{"compound": "amorphous InGaZnO4 quenched at 270 K/ps", "system": "In atom (neighbours O at 2.02, 2.11, 2.16, 2.20 and 2.26 Å; nearest metal Zn at 3.03 Å; 5.02 Å from the defect) at an O vacancy (charge +1; the missing O was bonded to 2 In and 2 Zn; nearest metals Zn at 1.9 Å, In at 2.2 Å, In at 2.3 Å, Zn at 2.5 Å and Zn at 3.2 Å)", "method": "r2SCAN", "remark": "not checked against measurements; a learned potential made the glass; this method's Ga and In couplings were 30 to 70% too small in two measured radicals; the isotropic part lacks core polarization; this form is never the stable one in HSE06", "a_iso(¹¹⁵In) [MHz]": 115, "principal ¹¹⁵In hyperfine coupling constant of least magnitude [MHz]": 112, "¹¹⁵In hyperfine interaction along the principal axis of second-strongest coupling [MHz]": 112, "¹¹⁵In hyperfine interaction along the principal axis of strongest coupling [MHz]": 120}